First-principles data

Compound & Space group & Case & Theory & Remark & Result \\
\hline
Al2AsN & Cm & - & SG4 & doubtful & direction-averaged hole mass mh (harmonic mean) 0.571 mₑ \\
Al2Ag2S3Te & C2 & - & r2SCAN & doubtful & direction-averaged hole mass mh (harmonic mean) 1.373 mₑ \\
TaAu3Se2S2 & Cmm2 & - & r2SCAN & - & direction-averaged hole mass mh (harmonic mean) 0.471 mₑ; Hill-averaged shear modulus GH 17.57 GPa; VRH Young's modulus 45.18 GPa; ΔH_mix relative to Au3TaSe4 (P-43m) and Au3TaS4 (P-43m) -4.800 meV per atom; Poisson's ratio (Hill) 0.285; speed of sound (longitudinal, polycrystalline) 2.767 km/s \\
Cu2MgSiSSe3 & Cm & - & SCAN+rVV10 & - & direction-averaged hole mass mh (harmonic mean) 0.521 mₑ \\
Al7P4Sb2As & P1 & - & PBEsol & - & direction-averaged hole mass mh (harmonic mean) 0.361 mₑ; Hill-averaged shear modulus GH 38.90 GPa; VRH Young's modulus 99.15 GPa; highest Γ-point phonon frequency of the simulation cell 421.4 cm⁻¹; ΔH_mix relative to Al7P4Sb3 (R3) and Al7P4As3 (R3) 4.529 meV per atom; Poisson's ratio (Hill) 0.274 \\
Al3Au3Se5S & Cm & - & r2SCAN & doubtful & direction-averaged hole mass mh (harmonic mean) 0.534 mₑ \\
MnMg2I3Br3 & P1 & - & LAK & doubtful & direction-averaged hole mass mh (harmonic mean) 1.021 mₑ \\
Au2SnF8 & P-1 & 2D form, number of layers: 1 & r²SCAN+D3(BJ) & doubtful & direction-averaged hole mass mh (harmonic mean) 6.269 mₑ \\